Simulation summary

Calculations on an N atom (bonded to 2 C and Si, and to Hf of the surface) of intact adsorbed SiMe2(NMe2)2 on HfO$_2$(001) (monoclinic, fluorinated, bridging F: 7.6 nm⁻²) (surface coverage 0.95 nm⁻²) with PBEsol ΔSCF on r²SCAN+rVV10 geometries (remark: not checked against measurements; one of several forms of this termination; the surface is metastable, as it has a lower form) yield a N 1s core-level binding energy minus that of N bonded to 2 C and one Si in SiMe2(NMe2)2(g) of 0.90 eV.
Calculations on IrCl(CO)$_3$* → Ir(CO)$_3$* + Cl* on Ir(111) precovered with 5.8 CO/nm² (slab cell with a surface area of 1.03 nm²) with harmonic transition-state theory on r²SCAN+rVV10//rev-vdW-DF2 (remark: the same calculation in rev-vdW-DF2 missed its lab check on clean surfaces' barriers; the layer rearranges into a higher form than its reference, and a lower one may exist; may be too fast, as any rise to the separated fragments isn't counted) yield a decadic logarithm of the forward rate coefficient in s⁻¹ at 200 °C of 9.9, a decadic logarithm of the forward rate coefficient in s⁻¹ at 300 °C of 10.4, a decadic logarithm of the forward rate coefficient in s⁻¹ at 400 °C of 10.8 and a log10 γ (reaction probability per gas-phase collision with the surface, no blocking by the layer, 300 °C) of 0.0.
Calculations on an O atom (of a hydroxyl; neighbours Zn at 1.94 Å (which has 4 O), Zn at 2.02 Å (4 O), Zn at 2.12 Å (4 O); H at 0.975 Å; 0.97 Å from the defect) at an O vacancy holding two H (charge +2; as one H on metal and a hydroxyl; the missing O was bonded to 1 Ga and 3 Zn; nearest metals Ga at 1.7 Å, Zn at 2.1 Å, Zn at 2.1 Å, Zn at 2.3 Å and Zn at 3.4 Å) in amorphous Ga-Zn oxide (Ga:Zn = 1:5) with HSE06 on r²SCAN geometries (remark: such values missed their lab check; a learned potential made the glass) yield a ¹⁷O quadrupole coupling constant (C_Q) of -6.11 MHz and an asymmetry parameter of the nuclear quadrupole interaction of 0.43.
Calculations on the decomposition of chemisorbed or physisorbed TiI4 to surface-bound TiI3 and I on Si/Ti-terminated Ti5Si3(0001) with RPBE//rev-vdW-DF2 (remark: the program warned about an electronic state; it probably has a faster way to split; no saddle, as the path falls straight to the products; further bonds break past the saddle; the top lies below the separated reactants or products) yield a forward barrier on the proposed reaction coordinate, measured from the adsorbed reactant of -0.04 eV and a maximum energy along the proposed reaction path, relative to the gas-phase reactant of -1.70 eV.
Calculations on Zn/Hf co-substituted wurtzite Al$_{0.75}$Sc$_{0.25}$N with cation-site fractions of 4.17% Zn and 4.17% Hf (fully relaxed, one Al$_{32}$Sc$_{12}$Hf$_2$Zn$_2$N$_{48}$ SQS, uniform switching through the layered hexagonal (P6_3/mmc) structure) with r2SCAN meta-GGA (remark: the same calculation in r2SCAN+rVV10 missed its lab check; real films switch at far lower fields) yield an intrinsic E$_c$ from the steepest slope of the path (forward) of 15.1 MV/cm and an intrinsic E$_c$ from the steepest slope of the path (backward) of 14.4 MV/cm.
Calculations on Pb/F co-substituted rutile TiO$_2$ (1 Ti-site Pb and 2 O-site F per 16 f.u.) (most stable configuration found, cell and ions fully relaxed, C2 symmetry, ideal rutile axes (a ≤ b)) with DFT (PBEsol) (remark: not checked against measurements; the rutile cell can't hold a distortion that may lower it; the cell is polar, so this may be a frozen ferroelectric's response; undoped rutile TiO2 comes out much too soft; includes local shifts around the defects) yield a polarization estimated from nominal ionic charges of 2.5 μC/cm².
Calculations on the (Ga$_\text{As}$ + S$_\text{As}$) complex in AsGa (most favourable atomic arrangement for each defect charge) with DD-r²SCAN (remark: the spin is unsure) yield an algebraically smallest eigenvalue of P$_{ij}$, the elastic dipole tensor, in the +1 charge state with E$_F$ at the valence-band edge (positive if the crystal expands) of -1.1 eV, an elastic dipole tensor, middle principal component, q = +1, E$_F$ at VBM, positive if the defect expands the lattice of -0.5 eV and a maximum principal elastic dipole, charge +1, E$_F$ − E$_{VBM}$ = 0 (positive for expansion) of 5.0 eV.
Calculations on the recoil ejection of MoF from the surface of clean Mo(100) + 1.3 F/nm² (outward normal recoil on the MoF moiety as a whole, bridging ligands shared with neighbours included, surface coordination 9 Mo-Mo/1 F-Mo, Mo 1.69 Å down from the highest atom, 0.79 nm² surface cell, 0 K, 7.926 eV, one trajectory) with r²SCAN molecular dynamics yield a normal component of the MoF kinetic energy after 15.34 fs of 6.54 eV, a normal component of the MoF kinetic energy after 31.83 fs of 4.88 eV, a normal component of the MoF kinetic energy after 50.34 fs of 3.65 eV, a normal component of the MoF kinetic energy after 73.02 fs of 2.62 eV, a normal component of the MoF kinetic energy after 99.17 fs of 1.82 eV and a normal component of the MoF kinetic energy after 127.81 fs of 1.22 eV.
Calculations on an ordered monolayer of the carboxylic acid C11H5F17O2 (R-COOH → RCOO* + ½ H2, R = 1H,1H,2H,2H-perfluorodecyl) on pristine Pt(111) (3.75 molecules/nm², 1 per cell) with rev-vdW-DF2 yield a number of tail bonds in the gauche conformation of 0 per cell, an average number of bonds to the surface of 2 per molecule and an average distance from the adsorbate's O to the surface Pt atoms it is bonded to of 2.12 angstrom.
Calculations on a Ga atom (bonded to 5 O; 2.91 Å from the defect) at an O vacancy holding one H (charge -1; as H on metal; the missing O was bonded to 2 In and 2 Ga; nearest metals In at 1.6 Å, In at 2.0 Å, Ga at 2.2 Å, Ga at 3.0 Å and Ga at 3.3 Å) in amorphous In-Ga-O with In:Ga = 2:1 with r2SCAN meta-GGA (remark: not checked against measurements; a learned potential made the glass; it may ionize in a larger cell; metals trap two of the electrons, and in HSE06 such forms are almost never as stable as charge +1; includes a lasting rearrangement of the glass; without the cell's charged background, about 0.2 eV higher per unit of positive charge; with the core hole its sign may differ) yield an initial-state Ga 1s core-level binding energy shift relative to the Ga average in the defect-free film of -0.22 eV and a Ga 1s binding energy shift in the initial-state approximation, relative to the same atom without the defect of -0.31 eV.
With r2SCAN meta-GGA, we obtain for a Zn atom (bonded to 4 O; 2.59 Å from the defect) at interstitial H (charge -1; as H on metal; nearest metals Ga at 1.8 Å, In at 2.1 Å, Ga at 2.5 Å, Zn at 2.6 Å and Ga at 2.6 Å) in amorphous multicomponent oxide with In, Ga and Zn cations in a mole ratio of 1:3:2 (remark: such values missed their lab check; a learned potential made the glass; usually not the lowest form at this charge) a ⁶⁷Zn NMR quadrupolar coupling parameter C_Q of 14.6 MHz and an asymmetry parameter of the nuclear quadrupole interaction of 0.19.
With TASK on r²SCAN+rVV10 geometries, we obtain for HfS2 (P-3m1) with P on 1.04% of the S sites (3.1×10²⁰ cm⁻³) (layered bulk, neutral dopants in a periodic supercell, undoped r2SCAN+rVV10 lattice parameters, without SOC) (remark: not checked against measurements) a total magnetic moment per dopant of 1 μB, an on-site magnetic moment of phosphorus of 0.34 μB and a spin moment on the atoms adjacent to P of 0.01 μB.
With r2SCAN meta-GGA, we obtain for a Zn atom (bonded to 4 O; to 5 O without the defect; 2.67 Å from the defect) at interstitial H (charge -1; as a hydroxyl; nearest metals Zn at 2.5 Å, Zn at 2.7 Å, Zn at 2.8 Å, Zn at 2.8 Å and Ga at 3.0 Å) in amorphous multicomponent oxide with In, Ga and Zn cations in a mole ratio of 1:1:4 (remark: not checked against measurements; a learned potential made the glass; metals trap two of the electrons, and in HSE06 such forms are almost never as stable as charge +1; without the cell's charged background, about 0.2 eV higher per unit of positive charge; with the core hole its sign may differ) an initial-state Zn 1s core-level binding energy shift relative to the Zn average in the defect-free film of 0.23 eV and a Zn 1s binding energy shift in the initial-state approximation, relative to the same atom without the defect of 0.11 eV.
Calculations on Mo substituting for Al at the coincidence interface of RuAl(110) with Ta-terminated WC-type TaN(0001) (substituting for Al 3.2 Å from the interface plane, one solute atom per 1.51 nm², matched at 6:10 surface cells, rotated by 24.7°, TaN strained by 1.6% and -0.5%) with r2SCAN meta-GGA (remark: not checked against measurements; an idealized interface, with no sites tried inside the TaN) yield a segregation energy relative to a substitutional site in bulk RuAl (negative = favorable segregation) of 0.09 eV.
With r2SCAN meta-GGA, we obtain for vacancy-mediated potassium diffusion in CW$_2$ (space group P$\bar{3}$1m) (replacing tungsten, with a tungsten-site vacancy as its partner) (remark: not checked against measurements; activation energies built on it missed their lab check) a 3D migration barrier of 4.69 eV and a highest saddle-point energy for solute jumps, relative to the most stable solute–vacancy pair of 4.69 eV.
With LAK ΔSCF on r²SCAN geometries, we obtain for an O atom (neighbours Ga at 1.84 Å (which has 4 O), Ga at 1.97 Å (3 O), In at 2.14 Å (6 O); 2.52 Å from the defect) at an O vacancy with one H 2.6 Å away (charge -1; as H on metal; the missing O was bonded to 1 In and 2 Ga; the metals nearest to the vacant site are Ga at 1.4 Å, In at 1.9 Å, Ga at 2.1 Å, Zn at 3.1 Å and Ga at 3.4 Å) in amorphous In-Ga-Zn oxide (In:Ga:Zn = 1:4:1) (remark: not checked against measurements; a learned potential made the glass; metals trap two of the electrons, and in HSE06 such forms are almost never as stable as charge +1; without the cell's charged background, about 0.2 eV higher per unit of positive charge) a XPS chemical shift ΔE$_b$ of the O 1s level relative to its mean in the defect-free film of -0.29 eV.